DFT results

Task: estimate the r2SCAN meta-GGA result for a Zn atom (bonded to 4 O; 3.12 Å from the defect) at interstitial H (charge -1; as a hydroxyl; nearest metals Zn at 2.3 Å, Zn at 2.3 Å, Zn at 2.5 Å, Zn at 2.5 Å and In at 2.6 Å) in amorphous In-Zn oxide (In:Zn = 1:5) (remark: such values missed their lab check; a learned potential made the glass; it may ionize in a larger cell; metals trap two of the electrons, and in HSE06 such forms are almost never as stable as charge +1).
Answer: C_Q(⁶⁷Zn) 36.2 MHz and quadrupolar asymmetry 0.13

Task: estimate the LAK on r2SCAN geometries result for a Zn atom (bonded to 4 O; 3.56 Å from the defect) at an O vacancy with one H 2.4 Å away (charge -1; as H on metal; the missing O was bonded to 4 Zn; the metals nearest to the vacant site are Zn at 1.6 Å, Zn at 1.6 Å, Zn at 1.8 Å, Zn at 2.3 Å and Zn at 3.2 Å) in amorphous gallium-zinc oxide (1:5 Ga:Zn) (remark: such values missed their lab check; a learned potential made the glass; the structure isn't a minimum in HSE06; it may ionize in a larger cell; metals trap two of the electrons, and in HSE06 such forms are almost never as stable as charge +1).
Answer: C_Q(⁶⁷Zn) 28.2 MHz

Task: estimate the r2SCAN meta-GGA result for a Zn atom (with a share of the trapped electrons; neighbours O at 2.00, 2.18 and 2.19 Å; nearest metal Ga at 2.52 Å; 1.5 Å from the defect) at an O vacancy (charge 0; the missing O was bonded to 2 Ga and 1 Zn; nearest metals Zn at 1.5 Å, Ga at 1.9 Å, Ga at 2.4 Å, Zn at 3.2 Å and Zn at 3.4 Å) in amorphous gallium-zinc oxide (1:2 Ga:Zn) (remark: such values missed their lab check; a learned potential made the glass).
Answer: C_Q(⁶⁷Zn) -28.0 MHz and quadrupolar asymmetry 0.11

Q: What does r2SCAN meta-GGA give for a Zn atom (bonded to 4 O at 1.98 to 2.06 Å) in amorphous indium-zinc oxide (1:2 In:Zn) (melt-quench model no. 6, without defects) (remark: such values missed their lab check; a learned potential made the glass)?
A: The C_Q(⁶⁷Zn) is 15.8 MHz and the quadrupolar asymmetry is 0.82.